First-principles data

According to DFT-PBE, TaNb2N3 (space group P-6m2) (remark: doubtful: the average over energy may be far from the value at the Fermi level itself, and can even change the other way) has a DOS within ~0.4 eV of E_F of 0.105 states/eV per atom.
At the GFN1-xTB (tight binding) level, the point defect V_Se⁰ (next to 2 Nb and 1 W) in a sheet of NbWS₂Se₂ (supercell size: 36 atoms) shows a DOS within ~0.4 eV of E_F of 0.513 states/eV per atom.
At the DFT-PBEsol level, Pd₂GeSi (space group #8) shows a DOS within ~0.4 eV of E_F of 0.263 states/eV per atom.
At the r2SCAN+SOC level, the point defect Hᵢ⁰ in Ti₃WCN (space group #44) (supercell size: 30 atoms) shows a DOS within ~0.4 eV of E_F of 0.477 states/eV per atom.